1. LaMnSi2 in Cmcm: RPBE N(E) within ~0.2 eV of E_F 0.381 states/eV per atom, spin polarization P close to the Fermi level -17.90 %, highest spin magnetic moment among all atomic sites 1.932 μ_B; vs measured: ordered moment = 2.07 μB (TbFeSi2 type, for Mn, neutron diffraction)
2. ScGaAl2N4 in Pm, +2.25% uniaxial strain along [010], other dimensions held: HSE06 calculated lowest direct bandgap 4.283 eV
3. cubic Co3O4: revPBE (remark: doubtful: it includes the strain energy of another functional's geometry) formation energy per atom -0.86 eV atom⁻¹; vs measured: formation enthalpy = -866.7 kJ/mol (298 K)
4. sodium lithium selenide NaLiSe2 in P63/mmc, no. 194: PET-OMat-S (machine-learned potential) average volume per atom 23.3 Å³ per atom
5. hafnium titanium silicide HfTi3Si8 in C222, no. 21, (001)-plane biaxial strain: -1%: LDA unit-cell edge length a 8.153 Å, length of lattice vector b 8.457 Å, unit-cell parameter c 4.819 Å, crystal density 5.464 g/cm3, mean nearest-neighbour (NN) spacing 2.505 Å, smallest first-neighbour distance of silicon 2.481 Å
6. tantalum niobium carbide Ta4NbC5 in P-6m2, no. 187: PBEsol average volume per atom 11.3 Å³ per atom
7. intermetallic PdCu2AuSn2 in I4mm, no. 107: PBEsol crystal density 10.88 g/cm3, mean nearest-neighbour (NN) spacing 2.649 Å, unit-cell edge length a 3.940 Å, unit-cell parameter c 13.14 Å, mean distance between the palladium site and the 9 closest atoms 2.702 Å
8. gold bismuth gallium oxide Au2BiGaO4 in P-3m1, no. 164: r2SCAN hole effective mass m_h* harmonically averaged over directions 0.511 mₑ